## RhAl<sub>3</sub> (111) [Pm-3m], 4.4 Å film
MACE-MPA-0 (machine-learned potential) results
E<sub>surf</sub>: 0.89 J m-2

## alpha-quartz germanium dioxide (0001) [P3<sub>2</sub>21], 7.6 Å film
PBE+D3 results
theoretical energy gap: 2.88 eV
measured: bulk GeO2 (hexagonal, quartz type, P3121): band gap = 6.6 eV